Simulation summary

Formula	System	Theory	Remark	Integrated IR absorption intensity per cell, polarised along the surface normal [km/mol]
(001) face of silicon (2×1 structure, rest of the surface covered with H)	band of the Ge-Si stretch of SiH3 bonded to Ge (one mode per cell) at the reacting site after the step SiH3CH3(g) → SiH3* + CH3* (at the two atoms of one dimer (bare Ge and bare Ge)), lateral cell size 2.4 nm²	r2SCAN+rVV10	not checked against measurements; this method's intensities are noisy on Si and Ge, and weak ones by twofold or more; the product may have lower forms	0.0
β-Si3N4(0001) with NH2 and NH coverages of 6.0 and 6.0 nm⁻²	band of the bend of NH bonded to two Si (mixed with the antisymmetric Si-N stretch of NH bonded to two Si; the 2nd highest in wavenumber of 3 such; one mode per cell) at the reacting site after the step Mo(CO)6 → Mo(CO)5* + CO, lateral cell size 1.5 nm²	DFT (PBEsol)	not checked against measurements; the product may have lower forms	7.7